When Cu2ZnSnS4 (space group Ama2) is calculated with LAK, the DOS near E_F (about ±0.4 eV) is 0.272 states/eV per atom. When Sc3HfAg4 (space group I4/mmm) (I4/mmm order with 42% unlike pairs) is calculated with r2SCAN+SOC, the DOS near E_F (about ±0.4 eV) is 0.953 states/eV per atom.